First-principles data

1. the reaction Ru(Cp)* + H* → Ru* + CpH* on Ru/Si-terminated CsCl-type RuSi(110): r2SCAN+rVV10//rev-vdW-DF2 (remark: the same calculation in rev-vdW-DF2 missed its lab check; the saddle is only one stage's, and another may be higher; DFT didn't follow the whole path) activation energy E$_{a}$ (reference: reactants adsorbed separately) 2.99 eV
2. pristine CoSi$_{2}$(111) terminated by a complete Si–Co–Si triple layer, surface Co atom (bonded to 7 Si, and to Mo of the adsorbate; 0.2 Å below the adsorbate-free surface's top heavy atom) beside reacted MoF6 (split into F4Mo (on Co and Si) and 2 × F (on Si)), coverage 0.91 per nm²: RPBE ΔSCF on r2SCAN+rVV10 geometries (remark: its lab check passed, but had no case like this; other products may be lower) XPS chemical shift of Co 2p3/2 from the substrate component 0.51 eV
3. amorphous SiO2 with 4.1 OH per nm², band of the Si-O stretch of OH bonded to Si (mixed with the motion of the slab's own bonds; the lower in wavenumber of 2 such; one mode per cell) at the reacting site before the step O-H* + SiPh(OMe)3 → O-SiPh(OMe)2* + MeOH, 1.5 nm² cell: DFT (PBEsol) (remark: one small patch, and a learned potential made the glass) mean bond length ⟨r⟩ of the stretching bonds 1.646 Å
4. gaseous Ge(SiMe3)Cl3⁻, doublet, anion of: trichloro(trimethylsilyl)germane: ωB97X-D3(BJ) minimum Hirshfeld spin population on any Cl atom 0.07, highest Hirshfeld spin population among the chlorine atoms 0.17